First-principles data

Compound  Space group  Method  V/N [A^3/atom]
orthorhombic BaPdSn2  Cmcm, No. 63  HSEsol  26.9